Computed values

When ordered Ta0.5Nb0.5N (space group Imm2, #44) (1/1 SL) is calculated with DFT (PBE), the volume is 10.9 Å³/atom. When InAlAs2 (space group R3m) is calculated with RPBE, the hole mass (harmonic mean over directions) is 0.104 m_e. When PdPtBiSn (space group P-6m2, #187) (4/4 SL) is calculated with PET-OMAD-S (machine-learned potential), the volume is 21.1 Å³/atom. We ran hybrid DFT (HSE06) on a two-dimensional crystal of WSSe (double layer, interlayer rotation 180°, S at the W top site) (remark: doubtful) and found that its electron affinity is 3.16 eV. When ordered Al0.5Ga0.5N (space group P-3m1, #164) (2/2 SL) is calculated with DFT (PBE), the computed band gap is 1.99 eV. When Mg2CdZnS4 (space group C2/m, #12) is calculated with DFT (r2SCAN), the lattice constant a is 12.25 Å, the lattice constant b is 3.703 Å, the lattice constant c is 6.435 Å, the density is 4.098 g/cm³, the mean distance to the nearest neighbour is 2.590 Å and the β of the conventional cell is 100.2 °. We ran DFT (LDA) on a two-dimensional crystal of CoO2 (double layer, interlayer rotation 180°, O–O eclipsed across the interface) and found that its density of states within about 0.2 eV of the Fermi level is 0.876 states/eV per atom, its spin polarisation near the Fermi level is -50.51 % and its largest spin moment on one atom is 0.614 μB. We ran rev-vdW-DF2 on HfSSe (space group P3m1) and found that its bulk modulus is 41 GPa. We ran PBE+D3(BJ) on a two-dimensional crystal of VPO3 (double layer, interlayer rotation 180°, O–O eclipsed across the interface) (remark: doubtful: the cells may be in different spin or electronic states, so their differences needn't come from the stated change) and found that its ionization energy is 4.42 eV. We ran DFT (PBE) on MnFeCo2Pt2Ni2 (space group P4mm, #99) (1/1 SL) and found that its formation energy is -0.11 eV/atom. When CoPdPtNi2 (space group Pc) (2 + 2 superlattice) is calculated with DFT (PBE) (remark: doubtful: it includes the strain energy of another functional's geometry), the formation energy is 0.04 eV/atom. We ran DFT (PBEsol) on CoNiAg2Cu4 (space group P4/mmm) (1 + 1 superlattice) (remark: not the ground state) and found that its net magnetic moment is 0.19 μB/atom.